Simulation summary

formula & symmetry & functional & average of the 12 shortest interatomic distances from the Sr site [Å] \\
\hline
Sr3Zn2P4 & C2/m & DFT-r2SCAN & 3.296 \\